First-principles data

At the transition-state theory on r2SCAN+rVV10 level, the reaction O-H* + Ru(EtCp)2 → O-Ru(EtCp)* + EtCpH (Ru(EtCp)2 = bis(ethylcyclopentadienyl)ruthenium) at a full inhibitor layer of (diethylamino)trimethylsilane (bound by SiMe3(NEt2) + H* → SiC3H9* + C4H11N; 0.7 per nm²) on methylated a-SiO₂ slab modeling SiOCH, bearing 2.8 Si-CH₃ groups and 1.4 OH groups per nm² (1.45 nm² cell, gas at 10 Pa) (remark: not checked against measurements; one patch of a glass that a learned potential made; the slab may have a lower form; with estimated vibrations) shows a 250 °C desorption rate constant of the gaseous product, as log10(k/s⁻¹) of 6.7 and a log10 of the reaction probability at 250 °C of -22.7.